Calculated properties

According to DFT-PBEsol, polar orthorhombic (Pca21) Hf0.5Zr0.5O2 with La on 6.25% of the cation sites and compensating vacancies on 1.56% of the O sites ((111) film, +1% epitaxial strain, one Hf15Zr15La2O63 SQS supercell) (remark: not checked against measurements) has a mean static dielectric constant at fixed strain of 26.6, an out-of-plane static dielectric constant at fixed strain of 25.8, a mean high-frequency relative permittivity of 5.28, a long-axis (a) static dielectric constant, strain-clamped of 22.9, an ε_b at fixed strain (static) of 28.2 and a static dielectric tensor component ε_33 at fixed strain, with 3 along the polar axis c of 28.7.
According to DFT-HSE06, tetragonal (P42/nmc) HfO2 with Si on 6.25% of the cation sites (stress-free, one quasi-random Hf30Si2O64 cell) (remark: the same calculation in r2SCAN+rVV10 missed its lab check; the tetragonal cell is distorted, and is tetragonal only on average; the cell is held, and may deform if free; functionals disagree widely) has a mean static dielectric constant at fixed strain of 79.7, a lowest principal low-frequency permittivity at constant strain, electronic plus ionic of 19.4, a middle principal static relative permittivity at fixed strain of 41.6 and a highest principal static relative permittivity at constant strain of 178.0.
According to r2SCAN+rVV10, monoclinic P21/c Hf0.5Zr0.5O2 (film constrained in plane to the (011) net of the polar phase, biaxially strained by -1%, own lowest-energy orientation, alloy modeled by one Hf16Zr16O64 SQS) (remark: not checked against measurements) has a mean static dielectric constant at fixed strain of 21.9, a static permittivity normal to the film (at fixed strain, with its long axis at about 45° to the film's normal, its twofold axis in the film's plane and the normal within its acute angle) of 18.8, a mean high-frequency relative permittivity of 4.72, a lowest principal low-frequency permittivity at constant strain, electronic plus ionic of 16.2, a middle principal static relative permittivity at fixed strain of 22.8 and a highest principal static relative permittivity at constant strain of 26.6.
At the DFT-HSE06 level, monoclinic (P21/c) Hf0.5Zr0.5O2 with Al on 6.25% of the cation sites, Ce on 3.12% of the cation sites and compensating vacancies on 1.56% of the O sites (stress-free, one quasi-random Zr15Hf14Al2CeO63 cell) shows a mean static dielectric constant at fixed strain of 18.9, a lowest principal low-frequency permittivity at constant strain, electronic plus ionic of 16.4, a middle principal static relative permittivity at fixed strain of 20.0 and a highest principal static relative permittivity at constant strain of 20.3.
According to DFT-PBEsol, perovskite SrTiO3 with 1 W for Ti and 1 Sr vacancy in 4 formula units (lowest arrangement found, stress-free, space group P1, pseudocubic axes a ≤ b ≤ c, single domain at 0 K and fixed strain) (remark: the same calculation in r2SCAN+rVV10 missed its lab check; the cell is polar, so this may be a frozen ferroelectric's response; omits the quantum motion that keeps real SrTiO3 non-polar) has an average total (electronic + ionic) dielectric constant of 142, a static dielectric constant along a of 235, a static relative permittivity along the b axis of 126 and a static ε_r along c of 64.1.
At the DFT (LDA) level, polar orthorhombic (Pca21) HfO2 with Sc on 12.5% of the cation sites and compensating vacancies on 3.12% of the O sites (stress-free, one quasi-random Hf28Sc4O62 cell) shows a mean static dielectric constant at fixed strain of 21.5, a long-axis (a) static dielectric constant, strain-clamped of 19.3, an ε_b at fixed strain (static) of 21.9 and a static dielectric tensor component ε_33 at fixed strain, with 3 along the polar axis c of 23.2.
At the r2SCAN+rVV10 with PBEsol's Born charges and ε∞ level, Sn-substituted anatase TiO2 (4 Sn on Ti sites per 8 formula units) (one special quasirandom structure, stress-free, space group P2221, ideal anatase axes ordered a ≤ b, monodomain, fixed strain, T = 0 K) (remark: this method missed its lab check) shows an average total (electronic + ionic) dielectric constant of 47.1, a static dielectric constant along a of 63.6, a static relative permittivity along the b axis of 63.6 and a static ε_r along c of 14.2.
At the DFT-PBEsol level, polar orthorhombic (Pca21) ZrO2 with Sc on 6.25% of the cation sites and compensating vacancies on 1.56% of the O sites ((001) film, -3% epitaxial strain, one Zr30Sc2O63 SQS supercell) (remark: not checked against measurements) shows a mean static dielectric constant at fixed strain of 24.3, an out-of-plane static dielectric constant at fixed strain of 28.0, a mean high-frequency relative permittivity of 5.48, a long-axis (a) static dielectric constant, strain-clamped of 20.4, an ε_b at fixed strain (static) of 24.5 and a static dielectric tensor component ε_33 at fixed strain, with 3 along the polar axis c of 28.0.
According to DFT (LDA), Hf0.5Zr0.5O2 (Pca2₁) doped with Ce at 6.25% of the cation sublattice ((001) film, 0% epitaxial strain, one Hf15Zr15Ce2O64 SQS supercell) (remark: not checked against measurements) has a mean static dielectric constant at fixed strain of 24.1, an out-of-plane static dielectric constant at fixed strain of 24.9, a mean high-frequency relative permittivity of 5.50, a long-axis (a) static dielectric constant, strain-clamped of 21.1, an ε_b at fixed strain (static) of 26.1 and a static dielectric tensor component ε_33 at fixed strain, with 3 along the polar axis c of 24.9.
According to DFT-HSE06, monoclinic (P21/c) Hf0.75Zr0.25O2 (stress-free, one quasi-random Hf24Zr8O64 cell) has a mean static dielectric constant at fixed strain of 17.5, a lowest principal low-frequency permittivity at constant strain, electronic plus ionic of 14.7, a middle principal static relative permittivity at fixed strain of 18.0 and a highest principal static relative permittivity at constant strain of 19.8.
According to DFT-r2SCAN, monoclinic (P21/c) ZrO2 with Pr on 6.25% of the cation sites and compensating vacancies on 1.56% of the O sites (stress-free, one quasi-random Zr30Pr2O63 cell) has a mean static dielectric constant at fixed strain of 20.7, a lowest principal low-frequency permittivity at constant strain, electronic plus ionic of 17.2, a middle principal static relative permittivity at fixed strain of 21.8 and a highest principal static relative permittivity at constant strain of 23.2.
At the DFT-r2SCAN level, polar o-HfO2 co-doped on the cation sublattice with Sc (6.25%) and Ta (6.25%) (zero stress, one Hf28Sc2Ta2O64 special quasirandom structure (SQS)) shows a mean static dielectric constant at fixed strain of 22.2, a long-axis (a) static dielectric constant, strain-clamped of 19.7, an ε_b at fixed strain (static) of 24.4 and a static dielectric tensor component ε_33 at fixed strain, with 3 along the polar axis c of 22.7.
At the DFT-PBEsol level, monoclinic Hf0.5Zr0.5O2 (P21/c) with uncompensated O vacancies on 1.56% of O sites (zero stress, one Hf16Zr16O63 special quasirandom structure (SQS)) (remark: not checked against measurements) shows a mean static dielectric constant at fixed strain of 19.4, a mean high-frequency relative permittivity of 5.33, a lowest principal low-frequency permittivity at constant strain, electronic plus ionic of 15.8, a middle principal static relative permittivity at fixed strain of 20.1 and a highest principal static relative permittivity at constant strain of 22.4.
According to r2SCAN+rVV10, t-ZrO2:La (P42/nmc) with 12.5% La on the cation sublattice and 3.12% charge-compensating V_O on the O sublattice (film constrained in plane to the (111) net of the polar phase, biaxially strained by 0%, own lowest-energy orientation, alloy modeled by one Zr28La4O62 SQS) (remark: this method missed its lab check; the tetragonal cell is distorted, and is tetragonal only on average) has a mean static dielectric constant at fixed strain of 40.7, a clamped out-of-plane static dielectric constant, with the fourfold axis tilted about 55° from the normal of 35.7, a lowest principal low-frequency permittivity at constant strain, electronic plus ionic of 25.0, a middle principal static relative permittivity at fixed strain of 41.7 and a highest principal static relative permittivity at constant strain of 55.5.
According to DFT-HSE06, polar orthorhombic (Pca21) Hf0.5Zr0.5O2 with Sc on 6.25% of the cation sites and Ta on 6.25% of the cation sites (stress-free, one quasi-random Hf14Zr14Sc2Ta2O64 cell) has a mean static dielectric constant at fixed strain of 23.1, a long-axis (a) static dielectric constant, strain-clamped of 20.0, an ε_b at fixed strain (static) of 25.1 and a static dielectric tensor component ε_33 at fixed strain, with 3 along the polar axis c of 24.1.
At the DFT-r2SCAN level, t-Hf0.5Zr0.5O2:Ga (P42/nmc) with 12.5% Ga on the cation sublattice and 3.12% charge-compensating V_O on the O sublattice (zero stress, one Hf14Zr14Ga4O62 special quasirandom structure (SQS)) (remark: the same calculation in r2SCAN+rVV10 missed its lab check; the tetragonal cell is distorted, and is tetragonal only on average) shows a mean static dielectric constant at fixed strain of 27.9, a lowest principal low-frequency permittivity at constant strain, electronic plus ionic of 23.3, a middle principal static relative permittivity at fixed strain of 29.6 and a highest principal static relative permittivity at constant strain of 30.6.